| crystal | symmetry | system | method | result |
|---|---|---|---|---|
| Hg2SeTe | P-4m2 | P-4m2 order with 67% unlike pairs | MACE-MPA-0 (machine-learned potential) | energy relative to the P-4m2 order with 33% unlike pairs 0.479 meV/atom |
| ordered Al0.25In0.25Ga0.5P0.25Sb0.75 | #1 | ordered P1 structure with 50% unlike-atom pairs | PET-MAD-S 1.6 (machine-learned potential) | volume 28.2 Å³/atom |